NaCa$_{7}$ (#225) | r²SCAN | formation energy per atom: 0.04 eV/atom
SrCoF$_{5}$ (#14) | r2SCAN+U | formation energy per atom: -3.07 eV/atom
R-31 (#4) | rev-vdW-DF2 | formation energy per atom: -0.64 eV/atom
Sc$_{2}$GeTe$_{4}$ (#12) | r²SCAN | formation energy per atom: -1.00 eV/atom
Ti$_{2}$ZnGe$_{3}$ (#38) | r²SCAN | formation energy per atom: -0.40 eV/atom
GaIr2O6 (P321) | r²SCAN | formation energy per atom: -1.14 eV/atom
RbZr5Te8 (C2/m) | r2SCAN+rVV10 | formation energy per atom: -1.13 eV/atom
Nb$_{3}$Tc$_{2}$ (#123) | r2SCAN+rVV10 | formation energy per atom: -0.34 eV/atom